[r2SCAN with HSE06 band edges] rutile tin dioxide (P42/mnm, tetragonal), beryllium replacing tin (Be_{Sn}), optimal growth conditions for doping, Be at -4.85 eV and Sn at -3.41 eV on a chemical-potential scale where the pure elements are 0 (remark: not checked against measurements): formation energy with Fermi level at valence band top (charge +2) = 3.36 eV, formation energy with Fermi level at valence band top (charge +1) = 4.18 eV, formation energy with Fermi level at valence band top (charge -2) = 8.68 eV
[detailed balance with unit sticking on rev-vdW-DF2] CH3NH2* on Rh(111) (remark: this method missed its lab check on binding energies): log10 of the desorption rate constant in s⁻¹ (200 °C) = 3.2, log10 of the desorption rate constant in s⁻¹ (300 °C) = 5.5, log10 of the desorption rate constant in s⁻¹ (400 °C) = 7.0
[RPBE on rescaled PBEsol geometries] cobalt disilicide(375) surface, fluorite-type, no reconstruction, stepped surface with (111) terraces ending in a full Si-Co-Si layer, edge termination ranked third in stability by PBEsol at the midpoint of the chemical potential range, minimum coordination number 4 (on Co), Si-deficient by 1 atom per period with respect to the crystal and its terraces (remark: not checked against measurements): surface energy (chemical potentials midway between the pure elements' limits) = 1.69 J/m²
[rev-vdW-DF2//r2SCAN+rVV10] bare W(110) surface, reaction [C4H10O3P]* + MoOCl4 → Cl* + [C4H10O3P]MoOCl3* at a full inhibitor layer of butylphosphonic acid (bound by BuPO3H2 → PC4H10O3* + ½ H2; 5.4 per nm²), less one molecule per cell,, 1.48 nm² periodic slab model (remark: not checked against measurements; from a constrained structure, not a true saddle; the adsorbed precursor is ionized, so this holds only at about one per cell; the reference layer relaxed to a lower form): activation barrier (from the adsorbed state) = 1.27 eV